{"formula": "Si(110), with one H on each top Si atom", "case": "recoil ejection of H from the surface, kick 25° from the outward normal at a random open azimuth to the H atom, which has 1 H-Si bond to the surface and is outermost, 1.25 nm² cell at 0 K, one trajectory after a recoil of 3.763 eV", "xc": "r²SCAN molecular dynamics", "peak retarding force on the recoiling hydrogen atom [eV/Å]": 2.69, "upward shift of the hydrogen atom where the force is largest [angstrom]": 0.64, "off-normal flight angle at the point of H escape [deg]": 81, "kinetic energy of the outgoing hydrogen atom transverse to the surface normal as it comes free [eV]": 0.19, "kinetic energy in the slab upon escape of the hydrogen atom [eV]": 0.04, "maximum atomic displacement in the slab as the H atom clears the surface [angstrom]": 0.11}
{"formula": "bare 4H-SiC(11-20)", "case": "O atom (bonded to H and C, and to Si of the surface) of intact adsorbed MeOH, coverage 0.93 per nm²", "xc": "HSE06 ΔSCF on r²SCAN+rVV10 geometries", "remark": "at best metastable, as a reacted form is lower", "O 1s BE (vs. E_vac of the adsorbate-free surface, one-point calibration to experiment) [eV]": 539.22}
{"formula": "Ta₂Si", "sg": "I4/mcm, no. 140", "case": "self-supporting film (orientation (101), thickness 1.17 nm), slab of 18 atomic planes cleaved to leave Ta 0.34 Å above the underlying Si plane on each face, conduction along [010] at 300 K", "xc": "RPBE on rescaled r²SCAN geometries", "remark": "not checked against measurements", "ballistic conductance per unit width [G₀/nm]": 4.57, "conductance per unit cross-section in the ballistic limit [×10¹⁵ S/m²]": 0.299, "ratio of ballistic conductance per cross-sectional area to that of the bulk": 0.747, "conductivity relative to bulk at the same constant relaxation time": 0.353}
{"formula": "substrate-free Hf₀.₅Zr₀.₅O₂ film with a thickness of 8 cation layers, cut parallel to the (001) plane of the polar Pca21 crystal", "case": "polarization along c, alternating Hf and Zr planes, 1×2 supercell, 1 O²⁻ moved from the negative to the positive surface per 53 Å² cell", "xc": "r²SCAN on r²SCAN+rVV10 geometries", "remark": "not checked against measurements; rough, as the bare film leaves this phase", "total-energy difference from the pristine slab per charge pair introduced at the surfaces (negative = stabilizing) [eV]": 3.153}
{"formula": "Ca and Si co-doped wurtzite AlN (16.7% and 16.7% of cation sites, respectively)", "case": "(0001) film with ε_xx = ε_yy = -2% in the film plane, one Al₃₂Ca₈Si₈N₄₈ SQS supercell, all dipoles reversed together via the layered hexagonal structure", "xc": "LDA", "remark": "not checked against measurements", "energy barrier for polarization reversal [meV per formula unit]": 562.0, "E_reversed − E_initial (dopants fixed in place) [meV per formula unit]": -10.5, "spontaneous polarization P_s (half the switched charge along c) [μC/cm2]": 138.5}
{"formula": "bare Pt(111)", "case": "ordered monolayer of the phosphonic acid C10H6F17O3P (R-PO(OH)2 → RPO3H* + ½ H2, R = 1H,1H,2H,2H-perfluorodecyl), 2.5 molecules per nm², 1 per cell", "xc": "r²SCAN+rVV10 on rev-vdW-DF2 geometries", "remark": "not checked against measurements", "SAM formation energy per molecule vs the unfunctionalized surface and gas-phase precursor (negative if exothermic) [eV]": -1.81, "substrate work function before coating [eV]": 5.83}
{"formula": "monoclinic HfO₂", "case": "tin–tantalum defect pair (Sn(Hf)–Ta(Hf)), μ_tot(q = -1) = 0 μB, μ_tot(q = -2) = 1 μB, q = -1 in a metastable atomic configuration", "xc": "r2SCAN", "remark": "such values missed their lab check", "Franck–Condon relaxation energy in charge state -1 after a vertical transition from charge state -2 [eV]": 0.77, "Huang–Rhys factor on the q = -1 potential energy surface, starting from the q = -2 structure": 16, "effective phonon energy at charge -1, -1/-2 configuration coordinate [meV]": 39, "effective phonon energy at charge -2, -1/-2 configuration coordinate [meV]": 37}
{"formula": "a-In-Ga-O (cation ratio In:Ga = 2:1)", "case": "O atom (bonded to 1 In and 2 Ga; 3.01 Å from the defect) at an O vacancy holding one H (charge -1; as H on metal; the missing O was bonded to 3 In and 1 Ga; nearest metals In at 1.9 Å, Ga at 2.1 Å, In at 2.1 Å, In at 2.6 Å and In at 3.3 Å)", "xc": "LAK on r²SCAN geometries", "remark": "such values missed their lab check; a learned potential made the glass; the structure isn't a minimum in HSE06; it may ionize in a larger cell; metals trap two of the electrons, and in HSE06 such forms are almost never as stable as charge +1", "¹⁷O quadrupole coupling C_Q (eQV_zz/h) [MHz]": 5.93}
{"formula": "amorphous In-Ga oxide (In:Ga = 1:5)", "case": "O atom (bonded to 3 Ga; 2.94 Å from the defect) at an O vacancy (charge 0; the missing O was bonded to 1 In and 2 Ga; nearest metals Ga at 1.6 Å, Ga at 2.1 Å, In at 2.2 Å, Ga at 3.0 Å and Ga at 3.3 Å)", "xc": "HSE06 on r²SCAN geometries", "remark": "such values missed their lab check; a learned potential made the glass", "¹⁷O quadrupole coupling C_Q (eQV_zz/h) [MHz]": 5.35}
{"formula": "amorphous oxide with a metal composition of In:Ga:Zn = 1:4:1", "case": "In atom (bonded to 6 O; 2.91 Å from the defect) at interstitial H (charge -1; as H on metal; nearest metals Ga at 1.5 Å, Ga at 2.6 Å, Ga at 2.6 Å, In at 2.9 Å and Zn at 3.2 Å)", "xc": "HSE06 on r²SCAN geometries", "remark": "such values missed their lab check, which had only other elements; a learned potential made the glass; usually not the lowest form at this charge; includes a lasting rearrangement of the glass", "C_Q (e²qQ/h) of ¹¹⁵In [MHz]": -139}
{"formula": "RuAl(110)/Pca2_1-Hf₀.₅Zr₀.₅O₂(001)/RuAl(110) heterostructure under short-circuit boundary conditions", "case": "10 cation planes thick, ordered alloy, CsCl-type RuAl strained to fit the film, abrupt single-domain model, polarization counted from cubic fluorite, at the interface that the polarization points toward", "xc": "r²SCAN+rVV10", "remark": "not checked against measurements; the film reconstructed here", "area-normalised count of contacts from film zirconium to electrode aluminum [per nm²]": 6.3, "length of the shortest contact between zirconium in the film and aluminum in the electrode [angstrom]": 2.79, "average contact length d_avg from zirconium in the film to aluminum in the electrode [angstrom]": 3.04, "area-normalised count of contacts from film hafnium to electrode aluminum [per nm²]": 6.3, "length of the shortest contact between hafnium in the film and aluminum in the electrode [angstrom]": 2.81, "average contact length d_avg from hafnium in the film to aluminum in the electrode [angstrom]": 3.18}
{"formula": "•N≡Ga3 dangling bond with an added F, near the interface of Al₂O₃ on GaN(0001)", "case": "1.2 Å inside GaN from interface 2, Al₂O₃/GaN on the (000-1) N face", "xc": "r2SCAN", "remark": "one site in one model; a lower structure may be missing; the passivant doesn't stay bonded at the defect; the defect moves or rebonds away from this site; its depth differs with its charge; the same calculation in HSE06 missed its lab check", "(0/-1) charge transition level above the VBM of GaN [eV]": 0.14, "(-1/-2) charge transition level above the VBM of GaN [eV]": 1.15}
{"formula": "amorphous SiO₂ containing one OH for every six silicon atoms (simulated as Si₃₆O₇₅H₆)", "case": "reaction Si-O + H2S → Si-SH + H-O of one molecule with one Si-O bond, one bond selected for low E_TS, r = 1.63 Å, CN(attacked Si) = 4 O, CN(leaving O) = 2 Si, θ(Si–O–Si) = 136°", "xc": "PBE0-D3(BJ) on r²SCAN+rVV10 geometries", "remark": "the same calculation in r2SCAN+rVV10 missed its lab check on reaction energies; the glass is a bond-switching model", "Δ_rE relative to the infinitely separated molecule and glass, negative if exoergic [eV]": 0.30}
{"formula": "CoSi", "sg": "P2₁3, no. 198", "case": "diffusion of interstitial phosphorus, P replacing Si at rest, the Si atom kicked out, gas reference PH₃ and H₂ at 1 bar each, dilute, no compounds formed", "xc": "RPBE + harmonic transition-state theory on rescaled r²SCAN geometries and vibrations", "remark": "not checked against measurements; one hop wasn't confirmed by a DFT saddle, so a barrier may be higher; reaching this path from the most stable site may cost more", "common logarithm of the permeability coefficient in atoms per metre per second at 100 °C": -58.9, "common logarithm of the permeability coefficient in atoms per metre per second at 400 °C": -22.6, "common logarithm of the permeability coefficient in atoms per metre per second at 800 °C": -5.6}
{"formula": "Si replacing Al, plus added H, near the interface of an amorphous Al₂O₃ layer on amorphous InGaZnO₄", "case": "0.9 angstroms inside the Al₂O₃ (amorphous) from interface 1", "xc": "HSE06", "remark": "one site in one model; the passivant doesn't stay bonded at the defect; not checked against measurements", "H binding energy at fixed charge state q = +1 (free-atom reference, positive = bound) [eV]": -0.33, "binding energy of H relative to a free H atom (positive if bound), Fermi level at the VBM of amorphous InGaZnO₄ [eV]": 5.55, "H binding energy with E_F at midgap of a-InGaZnO₄ (free-atom reference, positive = bound) [eV]": 4.24, "energy required to remove the H atom to a free atom, with the Fermi level at the CBM of amorphous InGaZnO₄ [eV]": 2.93}
{"formula": "amorphous oxide with a metal composition of In:Ga:Zn = 2:1:2", "case": "Ga atom (bonded to 4 O; 3.94 Å from the defect) at an O vacancy holding one H (charge +1; as H on metal; the missing O was bonded to 2 In and 1 Zn; nearest metals In at 2.0 Å, Zn at 2.1 Å, In at 2.1 Å, Zn at 2.9 Å and Ga at 3.6 Å)", "xc": "LAK on r²SCAN geometries", "remark": "such values missed their lab check; a learned potential made the glass", "⁷¹Ga QCC (C_Q) [MHz]": -17.4}